First-principles data

Crystal; Symmetry; Method; Remark; Energy relative to the R3m structure [meV/atom]
rock-salt SiC; Fm-3m; PET-MAD-S 1.6 (machine-learned potential); doubtful: it includes the strain energy of another functional's geometry; -72.15